DFT results

| Compound | Space group | Functional | Elastic shear modulus [GPa] | Young's modulus E [GPa] | experiment |
|---|---|---|---|---|---|
| Sc$_6$OsTe$_2$ | P-62m | r2SCAN | 18 | 51 | - |
| TiPtSi | F-43m | r2SCAN+rVV10 | 78 | 206 | - |
| spinel MgCo$_2$O$_4$ | - | r2SCAN+U | 86 | 228 | - |
| NiCu$_2$ZnSb$_2$ | R3m | r2SCAN | 29 | 79 | - |
| Mg2TiO3(TeO3) | R-3 | r2SCAN+rVV10 | 42 | 102 | - |
| NaHF$_2$ | R-3m | PBE | 11.1 | 30 | - |
| Heusler Ru$_2$MnSi | - | r2SCAN | 144 | 364 | - |
| KRhTe$_2$ | R-3m | r2SCAN | 25 | 63 | - |
| LuSc2Pt4In | P4/mmm | r2SCAN | 37 | 101 | - |
| LaNiGa$_2$ | Cmmm | r2SCAN | 49 | 124 | - |
| B$_2$C$_2$N | I4$_1$/amd | r2SCAN | 355.1 | 804 | - |
| VN | R-3m | PBE | 225 | 550 | VN (NaCl type, Fm-3m): shear modulus = 142 GPa; VN (cubic, Fm-3m): Young's modulus = 380 GPa (298 K) |
| CaIn$_2$P$_2$ | P6$_3$/mmc | r2SCAN | 40 | 98 | - |
| GdGaAl | P6$_3$/mmc | r2SCAN | 53 | 129 | - |
| Ba$_2$Co$_2$Al$_2$F$_3$ | P4/nmm | r2SCAN | 34 | 87 | - |
| Cs$_3$CoF$_6$ | Fm-3m | r2SCAN | 12 | 33 | - |